Simulation summary

When tetragonal double perovskite WZnSr2O6 is calculated with DFT (r2SCAN), the lowest q = 0 optical phonon frequency ν_opt (minus sign if imaginary) is 14.59 cm^-1, the ⟨ε∞⟩ is 4.389, the long-wavelength index of refraction (isotropic average) is 2.095 and the optical birefringence (extraordinary minus ordinary) is 0.010.

When In2Al3As2Sb3 [R3m] is calculated with DFT (r2SCAN), the lowest q = 0 optical phonon frequency ν_opt (minus sign if imaginary) is 32.67 cm^-1.